Calculated properties

## ordered Hf0.25Zr0.75O2 (C2/c, No. 15)
GGA-PBE results
effective mass of electrons: 0.80 m0

## IrPd3Si4 (Pm, No. 6)
SevenNet-l3i5 (machine-learned potential) results
E_form: -0.6 eV/atom

## B2 NiAl (Pm-3m), +1.5% biaxial strain in the (001) plane, other dimensions held
EAM (force field) results
total energy per atom referenced to zero strain: 5.059 meV per atom
mean in-plane stress σ∥ (positive = tensile): 4.601 GPa

## Mg4AlSb (R-3m, No. 166)
PET-OMAD-S (machine-learned potential) results
lowest zone-center optical phonon frequency (negative if imaginary): 72.19 1/cm

## ordered PbZr0.5Ti0.5O3 (Amm2, No. 38), -0.75% (001) biaxial strain
GGA-PBE results
atomic volume: 15 A^3/atom

## CdHgSTe (Pmm2), -1% biaxial strain in the (001) plane
r2SCAN meta-GGA results
longest Cd bond length in the first coordination shell: 2.807 Å
strain component in the direction normal to (001): 1.474 %

## NbW3Se5Te3 (Cm, No. 8), +2% (100) biaxial strain
PBE+D3(BJ) results
longest Te bond length in the first coordination shell: 2.732 Å
strain component in the direction normal to (100): -1.068 %

## ordered ZnSn0.5Ge0.5O3 (R3, No. 146)
MACE-MPA-0 (machine-learned potential) results
G_VRH: 82.39 GPa
E_VRH: 215.1 GPa
elastic tensor component C11: 323.1 GPa
elastic tensor component C12: 144.9 GPa
elastic tensor component C13: 116.0 GPa
elastic tensor component C33: 269.8 GPa